optB88-vdW//rev-vdW-DF2 run on the reaction MoO(C6H6)* → MoO* + C6H6* on Mo(110) (remark: the same calculation in rev-vdW-DF2 missed its lab check; the saddle has no imaginary mode on a rigid slab) finished: activation barrier from the adsorbed reactant = 0.58 eV